Simulation summary

crystal & symmetry & functional & result \\
\hline
NaAl(CO₃)(OH)₂ & Imma & r2SCAN & electron density of states mass 0.57 m_e; effective density of conduction states at 300 K 1.1e+19 per cm³; distance to the next conduction band 0.58 eV; hole mass 7.7 m_e; hole density of states mass 10 m_e; effective density of valence states at 300 K 8.2e+20 per cm³ \\
NaCuF4 & P21/c & r2SCAN & electron density of states mass 18 m_e; effective density of conduction states at 300 K 1.9e+21 per cm³; distance to the next conduction band 0.00 eV; hole mass 4.2 m_e; hole density of states mass 4.6 m_e; effective density of valence states at 300 K 2.5e+20 per cm³ \\
C₁₃H₁₁Cl₂CuN₃OS & P1̄ & r2SCAN+rVV10 & electron density of states mass 7.0 m_e; effective density of conduction states at 300 K 4.6e+20 per cm³; distance to the next conduction band of its spin 0.00 eV; distance to the conduction bottom of the other spin 1.63 eV; hole mass 6.7 m_e; hole density of states mass 4.3 m_e \\
CsNaMnBr₄ & P2₁/m & r2SCAN+U+rVV10 & electron density of states mass 0.42 m_e; effective density of conduction states at 300 K 6.9e+18 per cm³; distance to the next conduction band of its spin 0.23 eV; hole mass 1.7 m_e; hole density of states mass 6.1 m_e; effective density of valence states at 300 K 3.8e+20 per cm³ \\
Cs₃MoF₇ & P4/mbm & r2SCAN+U & electron density of states mass 11 m_e; effective density of conduction states at 300 K 9.2e+20 per cm³; distance to the next conduction band of its spin 0.00 eV; distance to the conduction bottom of the other spin 1.06 eV; hole density of states mass 20 m_e; effective density of valence states at 300 K 2.3e+21 per cm³ \\
C₈H₆Br₄ & P1̄ & r2SCAN+rVV10 & electron density of states mass 5.7 m_e; effective density of conduction states at 300 K 3.4e+20 per cm³; distance to the next conduction band 0.73 eV; hole mass 2.9 m_e; hole density of states mass 4.0 m_e; effective density of valence states at 300 K 2e+20 per cm³ \\
V₆O₇F₅ & P1 & r2SCAN+U & electron density of states mass 2.9 m_e; effective density of conduction states at 300 K 1.2e+20 per cm³; distance to the next conduction band of its spin 0.29 eV; distance to the conduction bottom of the other spin 1.27 eV; hole mass 5.7 m_e; hole density of states mass 3.5 m_e \\
SrSn₂Se₃ & P3̄m1 & r2SCAN+rVV10 & electron density of states mass 0.22 m_e; effective density of conduction states at 300 K 2.6e+18 per cm³; distance to the next conduction band 1.05 eV; hole mass 0.24 m_e; hole density of states mass 0.22 m_e; effective density of valence states at 300 K 2.6e+18 per cm³ \\
Rb3Y2InO6 & C2/m & r2SCAN & electron density of states mass 0.41 m_e; effective density of conduction states at 300 K 6.6e+18 per cm³; distance to the next conduction band 1.82 eV; hole mass 4.0 m_e; hole density of states mass 5.8 m_e; effective density of valence states at 300 K 3.5e+20 per cm³ \\
cobaltkieserite (CoSO₄·H₂O) & - & r2SCAN+U & electron density of states mass 22 m_e; effective density of conduction states at 300 K 2.6e+21 per cm³; distance to the next conduction band of its spin 0.00 eV; hole mass 6.2 m_e; hole density of states mass 6.5 m_e; effective density of valence states at 300 K 4.1e+20 per cm³ \\
C₆H₆ClN & Pnma & r2SCAN+rVV10 & electron density of states mass 0.97 m_e; effective density of conduction states at 300 K 2.4e+19 per cm³; distance to the next conduction band 0.45 eV; hole mass 2.5 m_e; hole density of states mass 3.9 m_e; effective density of valence states at 300 K 2e+20 per cm³ \\
K₅LiO₂S & P4/mmm & r2SCAN+rVV10 & electron density of states mass 0.51 m_e; effective density of conduction states at 300 K 9.3e+18 per cm³; distance to the next conduction band 2.26 eV; hole mass 3.7 m_e; hole density of states mass 9.8 m_e; effective density of valence states at 300 K 7.7e+20 per cm³ \\
Hf₂N₂Se & P6₃/mmc & r2SCAN & electron density of states mass 0.72 m_e; effective density of conduction states at 300 K 1.5e+19 per cm³; distance to the next conduction band 0.43 eV; hole mass 0.46 m_e; hole density of states mass 0.47 m_e; effective density of valence states at 300 K 8.1e+18 per cm³ \\
Co₂P₂O₇ & C2/c & r2SCAN+U & electron density of states mass 21 m_e; effective density of conduction states at 300 K 2.4e+21 per cm³; distance to the next conduction band of its spin 0.06 eV; hole mass 6.7 m_e; hole density of states mass 8.6 m_e; effective density of valence states at 300 K 6.3e+20 per cm³ \\
K₄ThO₄ & C2/m & r2SCAN & electron density of states mass 0.78 m_e; effective density of conduction states at 300 K 1.7e+19 per cm³; distance to the next conduction band 2.82 eV; hole mass 7.0 m_e; hole density of states mass 7.2 m_e; effective density of valence states at 300 K 4.9e+20 per cm³ \\
Li3Al2RhO6 & C2/m & r2SCAN & electron density of states mass 5.5 m_e; effective density of conduction states at 300 K 3.3e+20 per cm³; distance to the next conduction band 0.06 eV; hole mass 5.1 m_e; hole density of states mass 9.6 m_e; effective density of valence states at 300 K 7.4e+20 per cm³ \\
Cs₃Y₃HfS₈ & R3̄m & r2SCAN+rVV10 & electron density of states mass 0.56 m_e; effective density of conduction states at 300 K 1.1e+19 per cm³; distance to the next conduction band 0.33 eV; hole mass 0.92 m_e; hole density of states mass 2.2 m_e; effective density of valence states at 300 K 8e+19 per cm³ \\
Li₂ZrF₆ & C2/c & r2SCAN & electron density of states mass 14 m_e; effective density of conduction states at 300 K 1.3e+21 per cm³; distance to the next conduction band 0.10 eV; hole mass 7.0 m_e; hole density of states mass 9.0 m_e; effective density of valence states at 300 K 6.8e+20 per cm³ \\
Cs₂TeSe₄ & C2/m & r2SCAN+rVV10 & electron density of states mass 0.64 m_e; effective density of conduction states at 300 K 1.3e+19 per cm³; distance to the next conduction band 0.82 eV; hole mass 0.94 m_e; hole density of states mass 2.7 m_e; effective density of valence states at 300 K 1.1e+20 per cm³ \\
Fe(H₃PO₄)₂(H₂PO₄)₂ & P1̄ & r2SCAN+U+rVV10 & electron density of states mass 17 m_e; effective density of conduction states at 300 K 1.8e+21 per cm³; distance to the next conduction band of its spin 0.01 eV; distance to the conduction bottom of the other spin 0.35 eV; hole density of states mass 23 m_e; effective density of valence states at 300 K 2.7e+21 per cm³ \\
RbTl₂BrF₂ & P2₁/m & r2SCAN+rVV10 & electron density of states mass 1.3 m_e; effective density of conduction states at 300 K 3.9e+19 per cm³; distance to the next conduction band 0.30 eV; hole mass 1.3 m_e; hole density of states mass 1.3 m_e; effective density of valence states at 300 K 3.7e+19 per cm³ \\
KCr₃O₅ & C2/m & r2SCAN+U & electron density of states mass 5.5 m_e; effective density of conduction states at 300 K 3.2e+20 per cm³; distance to the next conduction band of its spin 0.11 eV; distance to the conduction bottom of the other spin 0.25 eV; hole mass 5.1 m_e; hole density of states mass 4.3 m_e \\
MgScON & P4/mmm & r2SCAN & electron density of states mass 0.59 m_e; effective density of conduction states at 300 K 1.1e+19 per cm³; distance to the next conduction band 2.34 eV; hole mass 0.38 m_e; hole density of states mass 1.1 m_e; effective density of valence states at 300 K 2.9e+19 per cm³ \\
K₃PaPu₃Se₈ & R3̄m & r2SCAN+rVV10 & electron density of states mass 18 m_e; effective density of conduction states at 300 K 1.9e+21 per cm³; distance to the next conduction band of its spin 0.01 eV; distance to the conduction bottom of the other spin 1.00 eV; hole density of states mass 7.9 m_e; effective density of valence states at 300 K 5.6e+20 per cm³ \\